Simulation summary

Crystal, Case, Functional, Mean nearest-neighbour distance [angstrom], Film thickness (nucleus to nucleus) [angstrom], Minimum distance between any two atoms [angstrom]
Heusler FeCo₂Ga, "(110) slab, 8.0 Å film", PBEsol, 2.379, 6.343, 2.351